Calculated properties

When a free-standing 0.62 nm thick (111) film of Cu (Fm-3m) (3 atomic layers, with 9 Cl atoms/nm² adsorbed in an ordered layer on the top face, 300 K, current along [1-21]) is calculated with r2SCAN (remark: not checked against measurements; the adsorbed atoms are so close that they probably repel and overlap), the ballistic conductance per width is 8.47 G₀/nm, the ballistic conductance per cross-sectional area is 1.06 ×10¹⁵ S/m², the ratio to the bulk's ballistic conductance per area is 0.939, the ratio to the bulk's conductivity (at the same constant relaxation time) is 0.793 and the ratio to the clean film's ballistic conductance (along the same crystal direction) is 0.890.
When a free-standing 1.21 nm thick (110) film of NiAl (Pm-3m) (6 atomic layers, with 8.6 Cl atoms/nm² adsorbed in an ordered layer on the top face, 300 K, current along [1-10]) is calculated with PBEsol on rescaled r2SCAN geometries (remark: not checked against measurements; the adsorbed atoms are so close that they probably repel and overlap), the ballistic conductance per width (Fermi level shifted by -0.2 eV) is 9.88 G₀/nm, the ballistic conductance per width (Fermi level shifted by -0.1 eV) is 9.66 G₀/nm, the ballistic conductance per width (Fermi level shifted by +0.1 eV) is 11.5 G₀/nm and the ballistic conductance per width (Fermi level shifted by +0.2 eV) is 11.2 G₀/nm.
We ran RPBE on rescaled r2SCAN geometries on a freestanding 0.45 nm (110) film of Mo (Im3̄m, no. 229) (2 atomic layers, 300 K, current along [001]) (remark: not checked against measurements) and found that its ballistic conductance per width (Fermi level shifted by -0.2 eV) is 10.8 G₀/nm, its ballistic conductance per width (Fermi level shifted by -0.1 eV) is 11.0 G₀/nm, its ballistic conductance per width (Fermi level shifted by +0.1 eV) is 10.8 G₀/nm and its ballistic conductance per width (Fermi level shifted by +0.2 eV) is 11.1 G₀/nm.
When a freestanding 0.75 nm (110) film of CoSi₂ (Fm3̄m, no. 225) (4 atomic layers, with 5 Cl atoms/nm² adsorbed in an ordered layer on the top face, 300 K, current along [001]) is calculated with RPBE on rescaled r2SCAN geometries (remark: not checked against measurements), the ballistic conductance per width is 3.58 G₀/nm, the ballistic conductance per cross-sectional area is 0.364 ×10¹⁵ S/m², the ratio to the bulk's ballistic conductance per area is 0.463, the ratio to the bulk's conductivity (at the same constant relaxation time) is 0.133 and the ratio to the clean film's ballistic conductance (along the same crystal direction) is 0.561.
When a freestanding 1.78 nm (111) film of Ir (Fm3̄m, no. 225) (8 atomic layers, with 7.8 N atoms/nm² adsorbed in an ordered layer on the top face, 300 K, current along [1-21]) is calculated with RPBE on rescaled r2SCAN geometries (remark: not checked against measurements), the ballistic conductance per width (Fermi level shifted by -0.2 eV) is 34.1 G₀/nm, the ballistic conductance per width (Fermi level shifted by -0.1 eV) is 34.2 G₀/nm, the ballistic conductance per width (Fermi level shifted by +0.1 eV) is 33.7 G₀/nm and the ballistic conductance per width (Fermi level shifted by +0.2 eV) is 33.8 G₀/nm.